Calculated properties

reaction 9/2 [Cu(Me-amd)]2(g) + 13 Al(CH3)3(g) → Cu9Al4(s) + 9 Al(Me-amd)(CH3)2(g) + 21 CH3(g), Me-amd: N,N'-dimethylacetamidinate
functional: r²SCAN+rVV10//rev-vdW-DF2
remark: this method missed its lab check, putting depositions too far uphill
reaction free energy with each gas at 1 bar (200 °C): 1.01 eV
reaction free energy with each gas at 1 bar (300 °C): -0.75 eV

reaction Ni(PF3)4(g) + 2 SiH2I2(g) → NiSi2(s) + 4 PF3(g) + 4 HI(g)
functional: r²SCAN+rVV10//rev-vdW-DF2
remark: this method missed its lab check, putting depositions too far uphill
reaction free energy with each gas at 1 bar (200 °C): 0.22 eV
reaction free energy with each gas at 1 bar (300 °C): -0.48 eV

reaction Mo(PF3)6(g) + 2/3 Si3H8(g) → MoSi2(s) + 6 PF3(g) + 8/3 H2(g)
functional: rev-vdW-DF2
remark: this method missed its lab check, putting depositions too far uphill
reaction free energy with each gas at 1 bar (200 °C): -4.24 eV
reaction free energy with each gas at 1 bar (300 °C): -5.24 eV
reaction free energy with each gas at 1 bar (400 °C): -6.24 eV